First-principles data

Task: estimate the r2SCAN (our DFT code, free layers: 2, k points: 12, layers: 4, vacuum ang: 18) result for O2 on Mo(110), with oxygen at 3/8 ML, away from the pair.
Answer: O2 dissociation barrier 0.00 eV, O2 dissociative adsorption energy -7.71 eV and work function before O2 arrives 4.90 eV

Task: estimate the ωB97M-V (PySCF, def2-TZVPD) result for H3CH2Si–NH2 bond insertion by AlH.
Answer: binding energy of the complex 51.02 kJ/mol

Task: estimate the r2SCAN (VASP, relaxed, k points: 3) result for C replacing Ge on the amorphous side of the Ti0.50(Si,Ge)0.50/Si0.5Ge0.5 contact (site 24 of wide sample 6, 7-fold Ti coordination).
Answer: segregation energy from the bulk -0.55 eV, shift of the electron barrier -0.05 eV and volume added by the dopant -15.9 Å³

Q: What does the mean of r2SCAN and BEEF-vdW give for oxygen chemisorbed on a one-atom-thick rhodium overlayer on osmium on the (0001) face of ruthenium at +3 percent strain?
A: The O adsorption energy at 1/4 ML is -1.84 eV, the change in work function at 1/4 ML is 1.02 eV and the energy of swapping the top two layers under oxygen is 0.14 eV/atom.